Calculated properties

We ran r²SCANh, of the electrons alone, at long wavelengths on T2-MgAl2C2 in P-3m1 and found that its n$_{max}$ − n$_{min}$ is 0.174 and its optical refractive index is 2.647.
When TlCuO in C2/c, monoclinic is calculated with r²SCAN+U, the modulus of rigidity is 7 GPa and the Young's modulus E is 19.1 GPa.
When ZnSiBi$_{2}$ in I$\bar{4}$2d, tetragonal is calculated with r²SCAN+rVV10, the volume per atom is 30.1 Å³ per atom.
When Cu$_{2}$AuVSe$_{4}$ in P3$_{1}$, trigonal (temperature: 600, bands: hse06, doping: 19) is calculated with r²SCAN's bands fitted to HSE06's (with spin-orbit coupling), the bandgap of the input band structure (HSE06 with spin-orbit coupling, negative if the bands overlap) is 1.58 eV.
We ran DFT (r2SCAN) on AcHO in F$\bar{4}$3m, cubic and found that its magnetization M is 0.00 μ_B/atom.
We ran r²SCAN+rVV10 on BaWO$_{3}$ in Pm$\bar{3}$m, cubic and found that its modulus of rigidity is 98 GPa and its Young's modulus E is 253 GPa.
When Tl2Ni2(SO4)3 in P213 (temperature: 300) is calculated with r²SCAN+U (remark: without scattering by spins), the largest principal value of the r2SCAN+U BTE lattice thermal conductivity tensor at 300 K is 0.85 W/m-K, the average κ$_{L}$ at 300 K without isotope scattering (r2SCAN+U, phonon BTE) is 0.85 W/m-K, the κ$_{L}$ along a at 300 K (BTE, r2SCAN+U) is 0.85 W/m-K, the κ$_{lat}$,b (300 K, BTE, r²SCAN+U) is 0.85 W/m-K and the lattice thermal conductivity along the c axis at 300 K (BTE, r2SCAN+U) is 0.85 W/m-K.
We ran DFT (r2SCAN) on TiTa$_{2}$W$_{3}$Ru$_{3}$Sn in P4/nmm, tetragonal and found that its volume per atom is 15.8 Å³ per atom.
We ran r²SCAN's bands fitted to HSE06's (with spin-orbit coupling) on LiTlPbO$_{4}$ in Imma, orthorhombic and found that its HSE06+SOC band gap of the bands used is 1.97 eV.
We ran r²SCAN+rVV10 on NaHf$_{4}$S$_{7}$ in R3m, rhombohedral and found that its magnetization M is 0.00 μ_B/atom.
We ran hybrid DFT (HSE06) on palladium phosphide sulfide (PdPS) in Pbcn, orthorhombic and found that its calculated band gap is 1.81 eV. Measurements on it find an optical gap of 1.38 eV (single crystal, 298 K, optical transmission).
We ran vdW-DF-cx on AsTeSe$_{2}$ in P1, triclinic and found that its calculated density is 5.28 g/cm³ and its E$_{compound}$ − E$_{competing}$ phases is 110 meV atom⁻¹.
We ran anisotropic Eliashberg theory in r²SCAN on ZrTc$_{4}$Ge$_{3}$ in Im$\bar{3}$m, cubic and found that its anisotropic Migdal–Eliashberg critical temperature T$_{c}$ calculated with r²SCAN is 1.1 K.
We ran DFT (r2SCAN) on Co$_{3}$Ni$_{4}$Si$_{13}$As in R3, rhombohedral and found that its volume per atom is 12.9 Å³ per atom.
We ran DFT (r2SCAN) on Ru$_{7}$IrO$_{16}$ in Immm, orthorhombic and found that its modulus of rigidity is 108 GPa and its Young's modulus E is 286 GPa.
We ran DFT (r2SCAN) on the (0001) face of Mn$_{3}$Al$_{5}$N$_{8}$ in P3m1, trigonal and found that its surface formation energy is 1.80 J m-2.
When LiY$_{2}$Au$_{6}$ in I4/mmm, tetragonal is calculated with DFT (r2SCAN), the formation energy per atom is -0.70 eV per atom.
We ran DD-r²SCANH with spin-orbit coupling on Cs$_{2}$MgTe$_{2}$ in Cmc2$_{1}$, orthorhombic and found that its energy by which the lowest direct gap exceeds the band gap with the DD-r2SCANH functional is 0.00 eV.
When the (331) face of gallium(III) arsenide (GaAs) is calculated with r²SCAN+rVV10 (remark: may be polar), the surface formation energy is 1.13 J m-2. In experiments on GaAs (F-43m), the surface energy is 0.73 J/m² (single crystal, (110) face, indentation bend fracture).
When PtSe in R$\bar{3}$m, rhombohedral (spin-orbit: if heavy) is calculated with the Boltzmann equation for a metal (on r²SCAN's electron-phonon coupling, with PBEsol's spin-orbit correction), the resistivity due to phonon scattering at 300 K, calculated with the r2SCAN functional and any correction for spin-orbit interaction is 20.82 μΩ-cm, the minimum eigenvalue of the electron-phonon resistivity tensor ρ$_{e}$-ph at 300 K is 16.53 μΩ-cm, the ρ$_{max}$/ρ$_{min}$ over crystal directions is 2.62, the r2SCAN electron mean free path at 300 K, including any spin-orbit correction is 6.0 nm, the r2SCAN Drude scattering time τ of electrons at 300 K, including any SOC correction is 9.1 fs and the r2SCAN square-wire resistivity ρ (w = 8 nm, T = 300 K, any SOC correction included) is 27.6 μΩ-cm.
When Li2Mg3SnB4 in P-3m1 is calculated with DFT (r2SCAN), the magnetization M is 0.00 μ_B/atom.
When CsHg$_{2}$AlSe$_{4}$ in P3$_{1}$21, trigonal (temperature: 300) is calculated with DFT (r2SCAN), the lattice thermal conductivity along the most conductive direction at 300 K (BTE, r2SCAN) is 0.67 W/m-K, the lattice contribution to the thermal conductivity at 300 K (directional average, single isotope per element, r2SCAN + BTE) is 0.53 W/m-K, the four-phonon contribution to the total scattering rate of heat-carrying phonons at 300 K (BTE, r2SCAN) is 15.0 %, the Λ$_{50}$ at 300 K (phonon BTE, r2SCAN) is 9.8 nm, the lattice contribution to the thermal conductivity along a at 300 K (Boltzmann transport, r2SCAN functional) is 0.67 W/m-K and the lattice thermal conductivity along the b axis at 300 K (BTE, r2SCAN) is 0.67 W/m-K.
We ran r²SCAN+rVV10 on YMoB4 in Pbam and found that its magnetization M is 0.00 μ_B/atom.
When CdF5InOZn in No. 65 is calculated with r²SCAN+rVV10, the conduction-band density of states effective mass is 0.38 mₑ, the hole density-of-states effective mass is 4.31 mₑ, the smallest vertical gap to the next band up among states near the conduction band edge is 2.05 eV, the effective electron mass m$_{n}$* in the direction of lowest mass is 0.36 mₑ, the electron effective mass in the heaviest direction is 0.42 mₑ and the absolute CBM offset between spin channels is 0.00 eV.